Computed values

Q: What does r²SCAN give for Li₈Te₃S (space group I4/mmm)?
A: The volume is 21.1 Å³/atom.

Task: estimate the r2SCAN+rVV10 result for PdHg₂ (space group Cmmm).
Answer: volume 19.4 Å³/atom

Q: What does r²SCAN give for Ti2Ta4C5 (space group C2/m)?
A: The volume is 11.7 Å³/atom.

Task: estimate the r²SCAN result for KPd3GeSi (space group P-6m2).
Answer: volume 18.8 Å³/atom

Task: estimate the HSE result for CuV₂O₆ (copper(II) metavanadate) (space group Cmmm).
Answer: volume 15.2 Å³/atom

Task: estimate the r2SCAN+rVV10 result for Pd₂PtAs₆ (space group P2₁/c).
Answer: volume 18.0 Å³/atom

Task: estimate the r2SCAN+rVV10 result for Rb2Y6ThHf3O18 (space group P21/m).
Answer: volume 14.4 Å³/atom

Q: What does r2SCAN+rVV10 give for Sc₂Cr₃O₁₂ (scandium(III) chromate) (space group Fmm2)?
A: The volume is 13.2 Å³/atom.

Task: estimate the r²SCAN result for Tl₂₃Cd(P₂O₇)₆ (space group R3).
Answer: volume 16.8 Å³/atom

Q: What does r²SCAN give for Nd2Mn2O7 (space group Fd-3m)?
A: The volume is 11.9 Å³/atom.

Q: What does r²SCAN give for Cr₃SnC₆SbTe₂ (space group P3m1)?
A: The volume is 18.9 Å³/atom.

Q: What does r²SCAN give for RhTi3V4S14 (space group P1)?
A: The volume is 18.5 Å³/atom.

Task: estimate the r²SCAN result for Ta₁₀C₉ (space group R3̄m).
Answer: volume 11.5 Å³/atom

Q: What does r2SCAN+rVV10 give for LuBiS₃ (space group P2₁3)?
A: The volume is 25.5 Å³/atom.

Q: What does GGA-PBEsol give for LuTi₃₀C₃₁ (space group R3̄)?
A: The volume is 10.0 Å³/atom.

Q: What does r²SCAN give for TiTaTc₂ (space group Fm3̄m)?
A: The volume is 15.4 Å³/atom.